| Crystal | System | Theory | Remark | Result |
|---|---|---|---|---|
| SiGe:Cd (F-43m, [Cd] = 1.5×10²¹ cm⁻³, 6.25% of the Ge sublattice) | ordered alloy, neutral dopants in a periodic supercell, undoped r2SCAN lattice parameters, without SOC | r2SCAN | not checked against measurements | Fermi level depth below the valence band maximum (undoped host, rigid-band approximation, same hole concentration) 0.673 eV; DOS(E<sub>F</sub>) of the pristine host under equivalent rigid-band hole doping 7.8e+21 per eV per cm³ |
| InAlP<sub>2</sub> (P-4m2) doped with magnesium to 6.8×10²⁰ cm⁻³ (6.25% of the indium sites) | ordered alloy, neutral dopants in a periodic supercell, undoped r2SCAN lattice parameters, without SOC | LAK on r2SCAN geometries | not checked against measurements | Fermi level depth below the valence band maximum (undoped host, rigid-band approximation, same hole concentration) 0.201 eV; DOS(E<sub>F</sub>) of the pristine host under equivalent rigid-band hole doping 7e+21 per eV per cm³ |
| C-substituted cubic BN (F-43m) ([C] = 5.3×10²¹ cm⁻³, 6.25% of N sites) | periodic neutral impurities, r2SCAN lattice of the undoped host, spin-orbit coupling neglected | r2SCAN | not checked against measurements | Fermi energy measured down from the top of the valence band in the dopant-free host with as many holes and a uniform neutralizing background 0.501 eV |
| Be-substituted cubic BN (F-43m) ([Be] = 1.3×10²¹ cm⁻³, 1.56% of B sites) | periodic neutral impurities, r2SCAN lattice of the undoped host, spin-orbit coupling neglected | LAK on r2SCAN geometries | not checked against measurements | energy difference between the valence band edge and the Fermi level (E<sub>v</sub> − E<sub>F</sub>) 0.188 eV; CBM position above E<sub>F</sub> 5.671 eV |
| P-doped 2H-MoS<sub>2</sub> (P63/mmc) with 1.56% of S sites substituted (5.8×10²⁰ cm⁻³) | neutral dopants periodically arranged in the layered bulk, cell fixed to the undoped r2SCAN+rVV10 one, spin-orbit interaction omitted | LAK on r2SCAN+rVV10 geometries | not checked against measurements | Fermi energy measured down from the top of the valence band in the dopant-free host with as many holes and a uniform neutralizing background 0.323 eV |
| GaP (F-43m) at a substitutional Cd doping level of 3.9×10²⁰ cm⁻³ (Ga-site dopant fraction x = 1.56%) | periodic neutral impurities, r2SCAN lattice of the undoped host, spin-orbit coupling neglected | LAK on r2SCAN geometries | not checked against measurements | energy difference between the valence band edge and the Fermi level (E<sub>v</sub> − E<sub>F</sub>) 0.121 eV; CBM position above E<sub>F</sub> 2.305 eV |
| Si<sub>3</sub>Ge (P-4m2) doped with beryllium to 7.5×10²⁰ cm⁻³ (2.08% of the silicon sites) | ordered alloy, periodic neutral dopants, site beside 2 Si and 2 Ge, undoped r2SCAN lattice, site symmetry mm2, no SOC | LAK on r2SCAN geometries | not checked against measurements; another form is close in energy, and other methods may prefer it | energy difference between the valence band edge and the Fermi level (E<sub>v</sub> − E<sub>F</sub>) 0.377 eV; CBM position above E<sub>F</sub> 1.207 eV |
| InAlP2 (P-4m2) with Be on 12.5% of the Al sites (1.4×10²¹ cm⁻³) | ordered alloy, periodic array of neutral dopants, at the undoped r2SCAN lattice, no spin-orbit coupling | TASK on r2SCAN geometries | not checked against measurements | Fermi energy measured down from the top of the valence band in the dopant-free host with as many holes and a uniform neutralizing background 0.303 eV |
| GaSb (F-43m) at a substitutional Cd doping level of 5.5×10²⁰ cm⁻³ (Ga-site dopant fraction x = 3.12%) | neutral dopants in a periodic supercell, lattice constants fixed at the undoped r2SCAN+rVV10 values, without SOC | LAK on r2SCAN geometries | not checked against measurements | energy difference between the valence band edge and the Fermi level (E<sub>v</sub> − E<sub>F</sub>) 0.243 eV; CBM position above E<sub>F</sub> 0.962 eV |